{"formula": "NiSi2", "sg": "Fm-3m", "case": "randomly placed F atoms on Si sites, 12.1 per 100 lattice sites, or 18% of the Si sites", "xc": "PBEsol", "remark": "the lattice partly rebuilt itself on relaxing; not fully relaxed", "typical distance from F to the nearest F [Å]": 2.50, "typical distance from F to the nearest Ni [Å]": 2.04, "typical distance from F to the nearest Si [Å]": 2.22, "typical distance from Ni to the nearest Ni [Å]": 3.59, "typical distance from Ni to the nearest Si [Å]": 2.26, "typical distance from Si to the nearest Si [Å]": 2.58}